First-principles data

Calculations on a free-standing 2D crystal of monoclinic Sn4GeSSe9 (Cm, #8) (1L) with optB88-vdW (remark: doubtful) yield an E_vac − E_CBM of 5.53 eV.

With PBEsol, we obtain for perovskite YScO3(0 0 1) surface (film thickness 5.4 Å) an E_vac − E_CBM of 2.41 eV.

With r²SCAN, we obtain for triclinic InAlSe2(0 1 0) surface (P-1, #2) (film thickness 5.0 Å) an E_vac − E_CBM of 3.61 eV.

With r²SCAN, we obtain for rhombohedral AgCuF6(10-10) surface (R-3, #148) (film thickness 4.5 Å) an E_vac − E_CBM of 8.34 eV.

Calculations on tetragonal Sc2InN3(1 0 0) surface (P4/nmm, #129) (film thickness 6.4 Å) with HSE06 yield an E_vac − E_CBM of 3.19 eV.

With HISS, we obtain for hexagonal Li2ZnSi(0001) surface (P63/mmc, #194) (film thickness 4.1 Å) (remark: doubtful: this k-mesh is coarse for a metal) an E_vac − E_CBM of 1.73 eV.

Calculations on monoclinic MgCdHgTe3(0 1 0) surface (Cm, #8) (film thickness 9.2 Å) with PBEsol yield an E_vac − E_CBM of 3.90 eV.

Calculations on the (100) surface of LiInS2 (Pna21) (3.4 Å film) with r2SCAN+D3(BJ)-ATM yield an E_vac − E_CBM of 3.52 eV.

With HSE06, we obtain for monoclinic HfV2O6(1 1 0) surface (C2/m, #12) (film thickness 6.5 Å) an E_vac − E_CBM of 4.01 eV.

Calculations on the (11-20) surface of Ba2AuCuAs2 (P-6m2) (8.8 Å film) with HSE06 yield an E_vac − E_CBM of 2.49 eV.

With HLE17, we obtain for monoclinic SrAgBiSe3(0 1 0) surface (P21/m, #11) (film thickness 8.4 Å) an E_vac − E_CBM of 4.63 eV.

Calculations on a free-standing 2D crystal of monoclinic ZrTi2Sn2S10 (C2/m, #12) (2L) with LDA yield an E_vac − E_CBM of 6.19 eV.

With r2SCAN+rVV10, we obtain for orthorhombic TlFeBr3(0 0 1) surface (Pnma, #62) (film thickness 15.1 Å) an E_vac − E_CBM of 3.88 eV.

Calculations on monoclinic Sr2Cu2HfSe5(0 1 0) surface (C2/m, #12) (film thickness 4.0 Å) with HSE06 yield an E_vac − E_CBM of 2.88 eV.

Calculations on tetragonal MgCd4Se5(1 0 0) surface (I-4, #82) (film thickness 4.8 Å) with BEEF-vdW yield an E_vac − E_CBM of 4.46 eV.

With LDA, we obtain for trigonal CaPb2Te3(10-10) surface (P-3m1, #164) (film thickness 11.8 Å) an E_vac − E_CBM of 4.32 eV.